| compound | space group | case | experiment | functional | calculated smallest valence-to-conduction band gap at the same k-point [eV] |
|---|---|---|---|---|---|
| MgZnSi2N4 | Pc | - | - | HSE06@PBE | 5.537 |
| TiSSe | P3m1 | on the lattice of ZrSSe | - | DFT (LDA) | 0.207 |
| wurtzite AlN | - | -0.8% uniaxial strain along [0001] | unstrained AlN (P63mc): band gap 6.02 eV (298 K, direct) | DFT (LDA) | 4.359 |
| AlB5N6 | P-62m | -4.5% uniaxial strain along [1-100] | - | HSE06@PBE | 5.278 |
| LiInCl4 | R-3m | at 4 GPa | - | HSE06@PBE | 4.017 |
| GeSi<sub>5</sub>N<sub>8</sub> | Pm | -2.4% biaxial strain in the (010) plane, other dimensions held | - | HSE06@PBE | 5.890 |
| AgInI<sub>2</sub> | I4/mcm | +2% biaxial strain in the (110) plane | - | HSE06@PBE | 1.447 |
| CaHfO<sub>2</sub>S | P4/mmm | - | - | GW (G0W0@PBE) | 4.277 |